{"compound": "C10H5ClO3", "space_group": "P-1", "method": "HSE06+D3(BJ)", "computed band gap [eV]": 3.9}
{"compound": "NbOs3", "space_group": "Pm-3m", "method": "r2SCAN meta-GGA", "computed band gap [eV]": 0.0}
{"compound": "HfNiGa", "space_group": "#189", "system": "(0001) in-plane biaxial strain of +3%", "method": "MVS", "computed band gap [eV]": 0.0}
{"compound": "La3CuSnSe7", "space_group": "#173", "method": "TM", "computed band gap [eV]": 1.5}
{"compound": "Al5NPAs3", "space_group": "#44", "method": "TASK", "computed band gap [eV]": 2.0}
{"compound": "Zn2OS", "space_group": "#122", "method": "r2SCAN meta-GGA", "computed band gap [eV]": 1.7, "experimental value": "ZnO0.5S0.5 (alloy): band gap 2.6 eV (film)"}
{"compound": "Ti2N2S", "space_group": "#164", "method": "HSE06 hybrid DFT", "remark": "doubtful", "computed band gap [eV]": 0.3}
{"compound": "CdSc2SnO6", "space_group": "R3", "system": "+0.5% uniaxial strain along [0001]", "method": "HSE06 hybrid DFT", "computed band gap [eV]": 4.3}